DFT results

trigonal Ta<sub>2</sub>VSiC<sub>4</sub> (P3m1, no. 156) was studied in DFT-LDA, where its D(E) averaged from about 0.2 eV below to about 0.2 eV above E<sub>F</sub> equals 0.565 states/eV per atom.

Within DFT (PBEsol), Ti5Ga (Cmmm) is found to have a D(E) averaged from about 0.2 eV below to about 0.2 eV above E<sub>F</sub> of 1.247 states/eV per atom, a Hill-averaged shear modulus G<sub>H</sub> of 47.45 GPa, a VRH Young's modulus of 126.0 GPa, a ν<sub>H</sub> of 0.328, a longitudinal sound velocity v<sub>l</sub> (polycrystalline) of 5.896 km s⁻¹ and a transverse sound velocity v<sub>t</sub> of the polycrystalline aggregate of 2.983 km s⁻¹.

tetragonal W<sub>5</sub>Cu (P4/mmm, no. 123) was studied in DFT (r2SCAN), where its D(E) averaged from about 0.2 eV below to about 0.2 eV above E<sub>F</sub> equals 0.533 states/eV per atom, its ħω_p (directional average) equals 4.182 eV, its ħω_p,ab equals 3.968 eV, its bare c-axis plasma frequency ω<sub>p</sub>,c equals 4.580 eV, its bulk resistivity × MFP, directional mean equals 13.45 10⁻¹⁶ Ω m² and its ab-plane ρ × λ equals 15.18 10⁻¹⁶ Ω m².

La3AuIn2 (P4/mmm) was studied in vdW-DF2, where its D(E) averaged from about 0.2 eV below to about 0.2 eV above E<sub>F</sub> equals 1.069 states/eV per atom.

Within DFT (PBEsol), VRu2Si (Fm-3m) (at 10 GPa) (remark: not the ground state) is found to have a D(E) averaged from about 0.2 eV below to about 0.2 eV above E<sub>F</sub> of 0.822 states/eV per atom, an average v<sub>F</sub> of 2.127 10⁵ m/s, a spin polarization near the Fermi level of 62.03 % and a max. atomic spin moment m<sub>s</sub> of 0.679 μB.

orthorhombic AgCu<sub>2</sub>Bi (Pmmn, no. 59) (using the InCu<sub>2</sub>Bi cell parameters) was studied in N12, where its D(E) averaged from about 0.2 eV below to about 0.2 eV above E<sub>F</sub> equals 0.431 states/eV per atom.

tetragonal Sc<sub>4</sub>Ru<sub>3</sub>In (P4/mmm, no. 123) was studied in hybrid DFT (HSE06), where its D(E) averaged from about 0.2 eV below to about 0.2 eV above E<sub>F</sub> equals 0.437 states/eV per atom.

NbAg5 (P4/mmm) was studied in DFT (PBEsol), where its D(E) averaged from about 0.2 eV below to about 0.2 eV above E<sub>F</sub> equals 0.531 states/eV per atom, its Hill-averaged shear modulus G<sub>H</sub> equals 33.79 GPa, its VRH Young's modulus equals 93.53 GPa, its elastic stiffness coefficient c<sub>11</sub> equals 234.7 GPa, its elastic stiffness coefficient c<sub>12</sub> equals 69.55 GPa and its elastic stiffness coefficient c<sub>13</sub> equals 109.1 GPa.